- Ag2 Cs2 Se4 Ti1 (C222, #21): MACE-MPA-0 (machine-learned potential) (remark: without LO-TO splitting) highest phonon wavenumber at q = 0 (without LO–TO splitting) 290 cm^-1
- antiperovskite Ni3ZnC, -0.8% biaxial strain in the (001) plane: optB88-vdW cell volume per atom 10.6 A^3/atom
- Nb1 O4 Ru1 (Cmmm, #65): hybrid DFT (HSE06) (remark: doubtful: a missing or small moment may come from starting with too little spin, or none) calculated electronic band gap 0.00 eV
- LaYSnSe (R3m): DFT (r2SCAN) basal-plane ρλ 46.11 10⁻¹⁶ Ω m², c-axis resistivity scaling figure of merit (ρ0λ) 70.18 10⁻¹⁶ Ω m²
- Ca1 P1 (P-6m2, #187): DFT (PBEsol) (remark: without LO-TO splitting) highest phonon wavenumber at q = 0 (without LO–TO splitting) 314 cm^-1
- half-Heusler TiIrAs (F-43m), at 2 GPa: DFT (LDA) (remark: without LO-TO splitting) highest phonon wavenumber at q = 0 (without LO–TO splitting) 261 cm^-1
- perovskite LiNiH3: DFT (PBEsol) formation enthalpy -0.31 eV per atom
- HfPtNiZn (F-43m): PET-OMat-S (machine-learned potential) cell volume per atom 15.4 A^3/atom